RaSnTeO6 in P312, #149 by r2SCAN => electron band mass 0.43 m0
Sr5SnTe6 in C2/m by HSE06 => calculated direct band gap 2.74 eV, calculated fundamental gap including spin–orbit effects 2.38 eV, calculated lowest direct energy gap with spin–orbit effects 2.67 eV
Ti19O30 in P1 by r2SCAN+U shifted to the HSE06 gap => calculated E_onset − E_g 0.00 eV, optical absorption edge at 10 μm⁻¹ (direct transitions only) 1.69 eV, direct-transition absorption coefficient α(589 nm) 21 per μm, ideal solar conversion efficiency of a 0.5 micron thick PV cell without phonon-assisted absorption 33.1 %
Tl2OsF6 in P-3m1, #164 by r2SCAN => cell volume per atom 16.5 A^3/atom
NbPtGe in Pnma, #62 by r2SCAN => elastic tensor component C44 65.9 GPa, elastic tensor component C55 57.6 GPa, elastic tensor component C66 57.4 GPa
Li2HgZnF6 in R3 by r2SCAN => valence-band separation E_v1 − E_v2 0.00 eV
BaTi8O16 in P-1, #2 by r2SCAN+U => elastic tensor component C11 288 GPa, elastic tensor component C12 82.0 GPa, elastic tensor component C13 79.8 GPa, elastic tensor component C22 192 GPa, elastic tensor component C23 114 GPa, elastic tensor component C33 212 GPa
CsAcPdO3 in C2/m, #12 by r2SCAN => m*_DOS (electrons) 1.4 m0, effective density of states in the conduction band at 300 K 4.3e+19 cm^-3, splitting between the lowest and second-lowest conduction bands 0.10 eV, hole effective mass 3.0 m0, valence-band density-of-states effective mass 5.5 m0, effective density of states at the valence band edge at 300 K 3.2e+20 cm^-3
CaGa2P2 in P63/mmc by r2SCAN => electron band mass 0.35 m0
SrZnSbF in P4/nmm by r2SCAN => formation enthalpy -1.98 eV/atom
Ba2NiPaO6 in Fm-3m, #225 by r2SCAN+U => optical dielectric constant (real part, 633 nm) 2.4, imaginary part of the dielectric constant at a wavelength of 633 nm 0.37
Pd5BiTe in P4/mmm, #123 by r2SCAN => optical dielectric constant (real part, 633 nm) -5.9, imaginary part of the dielectric constant at a wavelength of 633 nm 15